First-principles data

ωB97M-V/SMD//B3LYP-D4 run on the aqueous reaction H2O + Si(OH)3(SiH2F) → SiH3F + Si(OH)4, undissociated molecules at 1 mol/L in pure water, no explicit solvent (remark: checked against only a few measurements) finished: Gibbs energy of reaction at 25 °C = -137.6 kJ/mol, electronic energy of reaction = -124.1 kJ/mol
ωB97M-V/SMD//B3LYP-D4 run on H₂O + Zn(OH)(TeH)(H₂O)₂ reaction yielding Zn(OH)₂(H₂O)₂ + TeH₂ in water, non-ionized species at 1 mol·L⁻¹ in pure water, solvent not modeled explicitly (remark: checked against only a few measurements) finished: Gibbs energy of reaction at 25 °C = 69.8 kJ/mol, electronic energy of reaction = 93.0 kJ/mol
LC-ωPBE-D3(BJ)/SMD//B3LYP-D4 run on Si(OH)₂(NH₂)(OSiH₃) + H₂O₂ reaction yielding Si(OH)₂(NH₂)(OOH) + SiH₃(OH) in water, non-ionized species at 1 mol·L⁻¹ in pure water, solvent not modeled explicitly (remark: checked against only a few measurements) finished: Gibbs energy of reaction at 25 °C = 29.9 kJ/mol
LC-ωPBE-D3(BJ)/SMD//B3LYP-D4 run on aqueous reaction H14N6Si4 (SMILES N[Si]1(N)N[SiH2]N[SiH2]N[SiH2]N1) + H3PO4 → Si(NH2)2(OP(O)(OH)2)(NHSiH2NHSiH2NHSiH2NH2), non-ionized species at 1 mol·L⁻¹ in pure water, solvent not modeled explicitly (remark: checked against only a few measurements) finished: Gibbs energy of reaction at 25 °C = -60.9 kJ/mol